DFT results

| Crystal | Symmetry | Method | ΔH_f [eV/atom] |
|---|---|---|---|
| orthorhombic Hf2In3Zr3 | Immm, no. 71 | r²SCAN | -0.33 |
| C22H24O8 | P-1 | r2SCAN+rVV10 | -0.30 |
| monoclinic IrPdZr2 | P2_1/m, no. 11 | r²SCAN | -0.86 |
| triclinic O7P2Re | P-1, no. 2 | r²SCAN | -2.08 |
| Al2SnOCl6 | P21/c | r2SCAN+rVV10 | -1.91 |
| tetragonal AlGaMgO4 | P4_122, no. 91 | r²SCAN | -2.78 |
| triclinic CoCs2Cu3F12 | P1, no. 1 | r2SCAN+U | -2.22 |
| triclinic CuMg2O6Te | P1, no. 1 | r2SCAN+U | -1.90 |
| hexagonal LaPtZn | P-62m, no. 189 | r²SCAN | -0.96 |
| triclinic Bi6O20P4Ra | P-1, no. 2 | r²SCAN | -2.07 |
| orthorhombic Ag4Au2Ga | Cmmm, no. 65 | r²SCAN | -0.01 |
| tetragonal Au3Cu2 | I4/mmm, no. 139 | r²SCAN | -0.05 |
| orthorhombic Nb5Rh6Ti | Immm, no. 71 | r²SCAN | -0.54 |
| hexagonal B6HfZr2 | P6/mmm, no. 191 | r²SCAN | -1.06 |
| rhombohedral BiSZr2 | R3m, no. 160 | r²SCAN | -1.06 |
| orthorhombic AlLaNi2 | Pmmn, no. 59 | r²SCAN | -0.49 |
| monoclinic BiGePd | C2/m, no. 12 | r²SCAN | -0.17 |
| tetragonal Ge2Pd7Sb | I4/mmm, no. 139 | r²SCAN | -0.45 |
| Na2InF5 | Cmcm | r²SCAN | -2.90 |
| Sr5AuP | P21/m | r²SCAN | -0.67 |
| hexagonal CsInSe4Y2 | P-6m2, no. 187 | r2SCAN+rVV10 | -1.77 |
| trigonal Cl6IrRbTl | P312, no. 149 | r2SCAN+rVV10 | -1.16 |
| hexagonal AlCe3S7Ti | P6_3, no. 173 | r²SCAN | -2.07 |
| SrW6S8 | R-3 | r²SCAN | -0.83 |
| monoclinic C8H12HgN2S2 | C2/c, no. 15 | r2SCAN+rVV10 | -0.09 |
| Li3TaO4 | C2/m | r²SCAN | -2.65 |
| tetragonal FeNiP | P4/nmm, no. 129 | r²SCAN | -0.41 |
| monoclinic Ca4Cl2Se3 | C2/m, no. 12 | r2SCAN+rVV10 | -2.44 |
| Cm3CoAl3Ge2 | P-62m | r²SCAN | -0.64 |
| monoclinic RaSe2 | C2/c, no. 15 | r2SCAN+rVV10 | -1.55 |
| Na3PaSn2S6 | C2/m | r²SCAN | -1.28 |
| KTlPaBr6 | P-31c | r2SCAN+rVV10 | -1.59 |